r2SCAN meta-GGA gives the (102) surface plane of Rb4FeCrO8 in P2_1/m a surface energy γ of 0.29 J/m2.
r2SCAN+U gives the (100) surface of Sr2Y4Cu2Fe2O13 in C2/c (remark: may be polar) a surface energy γ of 1.13 J/m2.
r2SCAN meta-GGA gives the (0001) surface plane of NaPd3Pb5 in P6/mmm a surface energy γ of 0.22 J/m2.
r2SCAN meta-GGA gives the (010) surface plane of BaBi3O4SeI in Pmn2_1 a surface energy γ of 0.28 J/m2.
r2SCAN meta-GGA predicts that the (101) surface plane of Ru2Al4Si in Pnma has a surface energy γ of 1.70 J/m2.
r2SCAN meta-GGA gives the (02-21) surface of Ca2Cu9Zn8 in R-3m a surface energy γ of 1.31 J/m2.
r2SCAN meta-GGA predicts that the (211) surface of K2TiTeO6 in Fm-3m has a surface energy γ of 0.87 J/m2.
r2SCAN meta-GGA gives the (10-11) surface plane of ErMg2SeS2 in P-3m1 a surface energy γ of 0.61 J/m2.
r2SCAN meta-GGA predicts that the (107) surface of Ti2TaB4 in Imm2 has a surface energy γ of 3.40 J/m2.
r2SCAN+rVV10 predicts that the (31-1) surface of BeCN2 in Cc has a surface energy γ of 2.00 J/m2.
r2SCAN+rVV10 gives the (010) surface plane of BeCdAs4 in F222 (remark: may be polar) a surface energy γ of 0.83 J/m2.
r2SCAN meta-GGA predicts that the (116) surface plane of chalcopyrite ZnGeSb2 has a surface energy γ of 0.57 J/m2.
r2SCAN meta-GGA gives the (001) surface plane of Sc3C4 in P4/mnc a surface energy γ of 1.78 J/m2.
r2SCAN meta-GGA predicts that the (201) surface plane of Os7Ga12Al12 in Pm-3 (remark: may be polar) has a surface energy γ of 1.46 J/m2.
r2SCAN meta-GGA predicts that the (011) surface plane of SrIrO3 in Cmcm has a surface energy γ of 1.26 J/m2.
r2SCAN meta-GGA predicts that the (001) surface plane of ZrTa2N in P4/nmm has a surface energy γ of 1.90 J/m2.
DFT (PBEsol) gives the (100) surface plane of NaPbPt6O8 in Pm-3 (another cut) a surface energy γ of 1.69 J/m2.
r2SCAN meta-GGA predicts that the (110) surface plane of TlBaAg2Cu2Se4 in Cmm2 has a surface energy γ of 0.41 J/m2.
r2SCAN meta-GGA predicts that the (221) surface plane of inverse perovskite LiBaH3 has a surface energy γ of 0.69 J/m2.
r2SCAN meta-GGA predicts that the (112) surface of Hf2CoRhSb2 in I-42d (no spin) (remark: may be polar) has a surface energy γ of 1.91 J/m2.
r2SCAN meta-GGA predicts that the (10-10) surface plane of CaZrO2 in P6_3/mmc has a surface energy γ of 1.32 J/m2.
r2SCAN meta-GGA gives the (011) surface plane of Rh6Sn5Bi in P2_1/m a surface energy γ of 1.33 J/m2.
r2SCAN+rVV10 predicts that the (211) surface of Ti3Ru2OsP3 in Cm has a surface energy γ of 2.34 J/m2.
r2SCAN+rVV10 gives the (20-21) surface of NbMo2Tc3 in P-3m1 a surface energy γ of 3.28 J/m2.
r2SCAN meta-GGA predicts that the (001) surface plane of V2O5 in P4/n has a surface energy γ of 0.14 J/m2.
r2SCAN meta-GGA predicts that the (210) surface plane of Ba2MgIrO6 in Fm-3m has a surface energy γ of 1.31 J/m2.
r2SCAN meta-GGA gives the (001) surface plane of Fe2Ni in I4/mmm a surface energy γ of 2.41 J/m2.
r2SCAN meta-GGA gives the (22-1) surface plane of Ni5PdS4 in C2 (no spin) a surface energy γ of 0.87 J/m2.
r2SCAN meta-GGA predicts that the (110) surface plane of KTlRe2O8 in P2_1 has a surface energy γ of 0.13 J/m2.
r2SCAN meta-GGA gives the (101) surface of Ba5In2Se8 in Fmm2 a surface energy γ of 0.30 J/m2.
r2SCAN+rVV10 gives the (001) surface plane of RbVCl6 in C2/c a surface energy γ of 0.24 J/m2.
r2SCAN+rVV10 gives the (10-10) surface of LuScTe2 in P-3m1 a surface energy γ of 0.82 J/m2.